Calculated properties

HSE06 hybrid DFT gives In2Al2N3P(11-20) surface in P3m1, #156 (6.8 Å film) an ionization energy of 5.30 eV.
r2SCAN meta-GGA gives an Os-for-Ru substitution in YRu4P2 in P4_2/mnm, #136 (1 in 16) a density of states within about 0.4 eV of the Fermi level of 0.711 states/eV per atom.
GGA-PBEsol predicts that Rh5Pt(110) surface in P4/mmm, #123 (5.7 Å film) has a density of states within about 0.2 eV of the Fermi level of 1.598 states/eV per atom.
GGA-PBEsol predicts that L12 Cu3Zn(111) surface (8.4 Å film) has a density of states within about 0.2 eV of the Fermi level of 0.421 states/eV per atom.